Simulation summary

1. MgCd4Te5 (space group I-4): the study of doping limits (r²SCAN+rVV10, against HSE06's band edges) p-type pinning level E_pin − E_VBM 0.00 eV, n-type doping limit below the conduction band minimum -0.09 eV
2. stannite Cu2ZnSiTe4 (space group I-42m): the study of doping limits (r²SCAN+rVV10, against HSE06's band edges) p-type pinning level E_pin − E_VBM -0.13 eV, n-type doping limit below the conduction band minimum 0.70 eV, lower of the n-type and p-type doping limits -0.13 eV
3. zinc-blende gallium(III) antimonide (space group F-43m): the study of doping limits (r²SCAN, against HSE06's band edges) p-type pinning level E_pin − E_VBM -0.84 eV, n-type doping limit below the conduction band minimum -0.27 eV, larger of the n-type and p-type doping limits -0.27 eV
4. Ca2GaSe4 (space group P2_1/c): the study of doping limits (r²SCAN+rVV10, against HSE06's band edges) p-type pinning level E_pin − E_VBM 0.15 eV
5. CuInSnS4 (space group P4_122): the study of doping limits (r²SCAN+rVV10, against HSE06's band edges) p-type pinning level E_pin − E_VBM 0.59 eV, n-type doping limit below the conduction band minimum 0.10 eV
6. antipolar orthorhombic zirconium(IV) oxide: the study of doping limits (r²SCAN, against HSE06's band edges) p-type pinning level E_pin − E_VBM 1.18 eV
7. AgMg2InSe4 (space group Pmn21): the study of doping limits (r²SCAN, against HSE06's band edges) p-type pinning level E_pin − E_VBM 0.76 eV, n-type doping limit below the conduction band minimum 0.24 eV, larger of the n-type and p-type doping limits 0.76 eV
8. MgZn4O5 (space group P3m1): the study of doping limits (r²SCAN, against HSE06's band edges) p-type pinning level E_pin − E_VBM 0.08 eV
9. BaSr4O5 (space group I4/m): the study of doping limits (r²SCAN, against HSE06's band edges) p-type pinning level E_pin − E_VBM 0.09 eV, n-type doping limit below the conduction band minimum -0.13 eV
10. Ag2MgSnS4 (space group I-4): the study of doping limits (r²SCAN+rVV10, against HSE06's band edges) p-type pinning level E_pin − E_VBM 0.44 eV, n-type doping limit below the conduction band minimum 0.535 eV
11. Ag2CuPS4 (space group Pmn21): the study of doping limits (r²SCAN, against HSE06's band edges) p-type pinning level E_pin − E_VBM -0.54 eV, n-type doping limit below the conduction band minimum 1.187 eV
12. CaB2C4 (space group Amm2): the study of doping limits (r²SCAN+rVV10, against HSE06's band edges) p-type pinning level E_pin − E_VBM 0.28 eV, n-type doping limit below the conduction band minimum -1.56 eV
13. La3AlO6 (space group Cmc2_1): the study of doping limits (r²SCAN+rVV10, against HSE06's band edges) p-type pinning level E_pin − E_VBM 0.99 eV
14. ZnZrN2 (space group Pna2_1): the study of doping limits (r²SCAN+rVV10, against HSE06's band edges) p-type pinning level E_pin − E_VBM 1.43 eV, n-type doping limit below the conduction band minimum 1.34 eV
15. YCuTe2 (space group C2/m): the study of doping limits (r²SCAN+rVV10, against HSE06's band edges) p-type pinning level E_pin − E_VBM -0.38 eV, n-type doping limit below the conduction band minimum 0.68 eV
16. GePN3 (space group P2_1): the study of doping limits (r²SCAN, against HSE06's band edges) p-type pinning level E_pin − E_VBM 2.09 eV
17. beta-gallium monoselenide: the study of doping limits (r²SCAN+rVV10, against HSE06's band edges) p-type pinning level E_pin − E_VBM -0.80 eV
18. Ba4Ta2O9 (space group P321): the study of doping limits (r²SCAN, against HSE06's band edges) p-type pinning level E_pin − E_VBM 1.25 eV, n-type doping limit below the conduction band minimum 0.25 eV
19. ZnIn2GeN4 (space group I-42m): the study of doping limits (r²SCAN, against HSE06's band edges) p-type pinning level E_pin − E_VBM 1.41 eV, n-type doping limit below the conduction band minimum -1.32 eV, larger of the n-type and p-type doping limits 1.41 eV
20. InAsS (space group Pnma): the study of doping limits (r²SCAN+rVV10, against HSE06's band edges) p-type pinning level E_pin − E_VBM 0.14 eV
21. Ag2CdSiTe4 (space group I-4): the study of doping limits (r²SCAN, against HSE06's band edges) p-type pinning level E_pin − E_VBM 0.16 eV, n-type doping limit below the conduction band minimum 0.73 eV, lower of the n-type and p-type doping limits 0.16 eV
22. Mg5CdS6 (space group P31m): the study of doping limits (r²SCAN+rVV10, against HSE06's band edges) p-type pinning level E_pin − E_VBM 0.34 eV, n-type doping limit below the conduction band minimum 0.13 eV
23. Sr2Hf7O16 (space group R-3): the study of doping limits (r²SCAN, against HSE06's band edges) p-type pinning level E_pin − E_VBM 1.22 eV, n-type doping limit below the conduction band minimum 0.79 eV
24. Ca2Zr7O16 (space group R-3): the study of doping limits (r²SCAN, against HSE06's band edges) p-type pinning level E_pin − E_VBM 1.57 eV, n-type doping limit below the conduction band minimum 0.73 eV